Computed values

HSE06 gives a nearest-neighbor v_O–v_O pair in theta-Al₂O₃ (C2/m) (charge +1, spin 1/2, on the O site with 3 Al at a mean 1.83 Å and the O site with 3 Al at a mean 1.79 Å, about C1 symmetry, nucleus: Al with 5 O at 1.84 to 1.98 Å, 3.32 Å from the atom with the most spin) (remark: this charge is never the stable one; the isotropic part lacks core polarization) a ²⁷Al Fermi contact coupling A_iso of 76.9 MHz and a ²⁷Al dipolar hyperfine coupling b (A∥ = a_iso + 2b) of 7.58 MHz.
HSE06 predicts that a nearest-neighbor F_O–Hᵢ pair in cubic Y₂O₃ (charge -1, spin 1/2, about C1 symmetry, nucleus: F with 4 Y at 2.35 to 2.46 Å and 1 H at 2.48 Å, part of the defect, 2.35 Å from the atom with the most spin) (remark: in a test radical the isotropic part was over 25% off the all-electron value) has a ¹⁹F isotropic hyperfine interaction A_iso of 9.48 MHz and a ¹⁹F dipolar hyperfine coupling T (A∥ = A_iso + 2T) of 1.66 MHz.
r2SCAN with HSE06 band edges predicts that Mnᵢ in ferroelectric orthorhombic HfO₂ (μi = μi(pure element) for every species) (remark: a lower state may be missing; not checked against measurements) has a formation energy (EF = Eg/2) of 3.24 eV and a ground-state defect charge for EF − EV = Eg/2 of 2 e.
transition-state theory on HSE06//r2SCAN+rVV10 with r2SCAN+rVV10's prefactor predicts that one Na adatom on Si(111):F (one F on each surface Si) (remark: the same calculation in r2SCAN+rVV10 missed its lab check on barriers; the program warned about an electronic state; may depend on the cell and k-mesh; an idealized termination) has a single-path hopping rate in the most favorable direction at 25 °C of 2.7e+09 s⁻¹, a single-path hopping rate in the most favorable direction at 100 °C of 1.1e+10 s⁻¹, a single-path hopping rate in the most favorable direction at 250 °C of 5.9e+10 s⁻¹ and a single-path hopping rate in the most favorable direction at 400 °C of 1.5e+11 s⁻¹.
transition-state theory on RPBE//r2SCAN+rVV10 predicts that the etch step HF(g) → F (on 1 W) + H (on 1 O) (HF splitting its H-F bond, starting over W and O) on pristine monoclinic WO₃(001) (surface unit cell of 1.08 nm²) (remark: not checked against measurements) has a common logarithm of the reaction frequency per free site in s⁻¹ at 250 °C, gas supplied at 1 Torr of 0.9 and a common logarithm of the reaction frequency per free site in s⁻¹ at 600 °C, gas supplied at 1 Torr of 1.2.
rev-vdW-DF2 gives the reaction Ir(hfac)(CO)2* → Ir(CO)2* + hfac* on Ir(111) precovered with 4.3 C2H5 per nm² (1.61 nm² cell, hfac: hexafluoroacetylacetonate) (remark: this method missed its lab check on clean surfaces' barriers; the barrier may be too high, as the path starts above the reactants' lowest state) a transition-state energy relative to the adsorbed reactant of 2.05 eV.
G0W0@ωB97X-D3(BJ)//ωB97X-D3(BJ) gives gaseous SiMe2(SMe) (name: (methanethiolato)dimethylsilicon) (remark: not checked against measurements) a binding energy of the occupied level numbered 1 from the HOMO, degenerate sets counted once of 7.4 eV, a binding energy of the occupied level numbered 2 from the HOMO, degenerate sets counted once of 9.2 eV, a binding energy of the occupied level numbered 3 from the HOMO, degenerate sets counted once of 9.5 eV, a binding energy of the occupied level numbered 4 from the HOMO, degenerate sets counted once of 10.5 eV, a binding energy of the occupied level numbered 5 from the HOMO, degenerate sets counted once of 10.8 eV and a binding energy of the occupied level numbered 6 from the HOMO, degenerate sets counted once of 11.3 eV.
r2SCAN predicts that AlP (F4̄3m) (sheared along [1̄1̄2] on (111), cell otherwise free to relax) has a frequency of the softest non-translational phonon mode in a small supercell under 21% shear strain (negative values denote imaginary modes) of 3.01 THz.
binary-encounter-Bethe (BEB) theory on G0W0 levels//ωB97X-D3(BJ) gives gaseous RuMe4 (name: tetramethylruthenium) (remark: not checked against measurements) a total cross section for ionization by electron impact at 8 eV of 0.0393 Å², a total cross section for ionization by electron impact at 10 eV of 0.622 Å², a total cross section for ionization by electron impact at 12 eV of 1.82 Å², a total cross section for ionization by electron impact at 15 eV of 4.32 Å², a total cross section for ionization by electron impact at 20 eV of 9.21 Å² and a total cross section for ionization by electron impact at 30 eV of 15.6 Å².
ωB97M-V//ωB97X-D3(BJ) gives the gas-phase dissociation La(OH)(OiPr)2⁻ → La(OiPr)2 + OH⁻ (remark: not checked against measurements) an E_diss at 0 K of 3.82 eV.
transition-state theory on HSE06-D3(BJ)//r2SCAN+rVV10 predicts that the reaction AlCl3(g) + H* → AlCl2* + HCl(g) (exchange with a surface group; the molecule's Cl atom bonds to the surface group's H atom, and the rest of the molecule stays on the surface) at a surface N adatom on H-covered InN(0001)-2×2 with N adatoms (1.30 nm² cell) (remark: not checked against measurements; a lower path may exist; the products lie above the transition state; the saddle may be that of another motion) has a log10 of the rate constant in s⁻¹ from the adsorbed state at 400 °C of -10.6, a log10 of the rate constant in s⁻¹ from the adsorbed state at 550 °C of -6.1 and a log10 of the rate constant in s⁻¹ from the adsorbed state at 700 °C of -3.0.
r2SCAN predicts that solute Zr atoms in Re (P6₃/mmc) (remark: this method missed its lab check on differences between solutes) has an equilibrium activation enthalpy of vacancy-assisted diffusion, with its most stable site as the zero of energy of 4.29 eV.
HSE06 predicts that Ag on Ti's site in tetragonal SrTiO3 (I4/mcm) (net spin 1 μB at charge 0 and 2 μB at charge -1) (remark: one charge is never the lowest (negative U); the carrier changes its orbital on the way; depends on the cell's size; may include a distortion of the host itself; from an extrapolated curve; such barriers missed their lab check, and real ones can be far lower) has a classical hole-capture energy barrier from the crossing of the configuration-coordinate curves, initial charge -1 of 0.00 eV.
r2SCAN+rVV10 predicts that the reaction O-Co(EtCp)* + H2O → O-Co(OH)* + EtCpH (co-reactant's ligand exchange; following O-H* + Co(EtCp)2 → O-Co(EtCp)* + EtCpH; the grafted Co is bonded to one O and one OH of the surface) on hydroxylated α-cristobalite SiO₂(101) with 4.9 single silanols per nm² (surface cell area 1.63 nm²) (remark: this method missed its lab check on barriers; a spin crossing wasn't calculated; its electronic state is in doubt) has a transition-state energy relative to the adsorbed state of 1.00 eV and a ΔE‡_overall, largest rise from any state to a subsequent one, desorption step included of 1.58 eV.
RPBE//rev-vdW-DF2 gives the reaction Cu(hfac)2(g) + HCOOH(g) → Cu(s) + 2 Hhfac(g) + CO2(g) (Hhfac: hexafluoroacetylacetone (enol), hfac: hexafluoroacetylacetonate) (remark: this method missed its lab check, putting depositions too far uphill) an electronic energy of reaction of -1.11 eV, a free energy change of the reaction at 200 °C, 1 bar of each gas of -1.95 eV, a free energy change of the reaction at 300 °C, 1 bar of each gas of -2.11 eV and a free energy change of the reaction at 400 °C, 1 bar of each gas of -2.28 eV.
HSE06 predicts that Ta_Ga in 3C-GaP (charge 0, spin 1, about Td symmetry, nucleus: Ga with 4 P at 2.36 Å, 7.72 Å from the atom with the most spin, mean of 12 alike) (remark: the isotropic part lacks core polarization) has a smallest-magnitude principal value of the ⁶⁹Ga hyperfine tensor of 2.90 MHz, a middle principal value of A(⁶⁹Ga) by magnitude of 2.90 MHz and a largest-magnitude principal value of the ⁶⁹Ga hyperfine tensor of 3.37 MHz.